Calculated properties

Crystal  Symmetry  System  Method  Remark  Nearest-neighbor distance of Mg on the site nearest the fault plane [Å]  Shortest interatomic distance to Mg at a site far from the fault [Å]
Ti  No. 194  Mg on Ti's site at the top of the slip by 1/3[-12-10] on (10-10)  r2SCAN  this method probably overstates the magnetism  2.783  2.903